Computed values

Calculations on Au substituting for Zn (site 3 of 5) in Ba2AgZn7 (P-4m2) (1 in 28) with optB88-vdW yield an electronic DOS in a window of about ±0.4 eV centered on the Fermi energy of 0.588 states/eV per atom.

Calculations on Bi2La3Te (P-3m1) with PBEsol yield an electronic DOS in a window of about ±0.4 eV centered on the Fermi energy of 0.414 states/eV per atom.

Calculations on FeRh4ZnIn2 (P4/mmm) with PBEsol yield an electronic DOS in a window of about ±0.4 eV centered on the Fermi energy of 0.451 states/eV per atom, a spin polarization near the Fermi level of -43.58 %, a Voigt–Reuss–Hill shear modulus of 74.33 GPa, a Young's modulus E in the Hill approximation of 197.7 GPa, an elastic stiffness c11 of 308.5 GPa and an elastic stiffness c12 of 113.0 GPa.

With SG4, we obtain for Zr2HfO (C2) an electronic DOS in a window of about ±0.4 eV centered on the Fermi energy of 0.640 states/eV per atom and a mixing enthalpy with respect to P6322 Zr3O and P6322 Hf3O of 0.728 meV/atom.

With r2SCAN, we obtain for Sr substituting for Ca in Ca2RuIr3Si4 (P-4m2) (1 in 8) an electronic DOS in a window of about ±0.4 eV centered on the Fermi energy of 0.430 states/eV per atom.

With HSE06, we obtain for a neutral Hf-on-Pt antisite in Hf5Pt3 (P63/mcm) (32-atom cell) an electronic DOS in a window of about ±0.4 eV centered on the Fermi energy of 0.576 states/eV per atom.

Calculations on WPt (Amm2) with BEEF-vdW yield an electronic DOS in a window of about ±0.4 eV centered on the Fermi energy of 0.611 states/eV per atom.

Calculations on Zr4Co7Ge6 (Im-3m) with MS1 yield an electronic DOS in a window of about ±0.4 eV centered on the Fermi energy of 0.549 states/eV per atom.

With r2SCAN, we obtain for the Pt(Ru)^× defect (next to 6 Pt and 6 Ru) in Pt3Ru5 (Cmm2) (32-atom cell) an electronic DOS in a window of about ±0.4 eV centered on the Fermi energy of 1.204 states/eV per atom.

With PBEsol, we obtain for Pd2Cu3 (C2/m) an electronic DOS in a window of about ±0.4 eV centered on the Fermi energy of 0.441 states/eV per atom.

Calculations on the N(i)^× defect in SnTiMg2 (P4/mmm) (32-atom cell) with r2SCAN yield an electronic DOS in a window of about ±0.4 eV centered on the Fermi energy of 0.635 states/eV per atom.

With PBEsol, we obtain for In substituting for Cr in CrIr3 (Pm-3m) (1 in 8) an electronic DOS in a window of about ±0.4 eV centered on the Fermi energy of 0.766 states/eV per atom, a spin polarization near the Fermi level of 27.88 %, a net spin magnetization integrated over the cell of 6.483 μ_B and a highest spin magnetic moment among all atomic sites of 1.655 μ_B.

Calculations on the Mn(Fe) defect in NiPt2Fe (P4/mmm) (1 in 8) with r2SCAN yield an electronic DOS in a window of about ±0.4 eV centered on the Fermi energy of 0.590 states/eV per atom, a spin polarization near the Fermi level of -51.10 %, a net spin magnetization integrated over the cell of 41.44 μ_B and a highest spin magnetic moment among all atomic sites of 4.064 μ_B.

Calculations on InMo4GeC2 (P-6m2) with vdW-DF3-opt2 yield an electronic DOS in a window of about ±0.4 eV centered on the Fermi energy of 0.597 states/eV per atom.

With r2SCAN+SOC, we obtain for Pd12PtCuV2 (I4/mmm) an electronic DOS in a window of about ±0.4 eV centered on the Fermi energy of 0.920 states/eV per atom.

Calculations on InV5C2 (Immm) with AM05 yield an electronic DOS in a window of about ±0.4 eV centered on the Fermi energy of 0.667 states/eV per atom.